Calculated properties

ScGaAl2O6 (P-3m1), on the lattice of ScInAl2O6
functional: GW (G0W0 from PBE)
calculated bandgap: 4.66 eV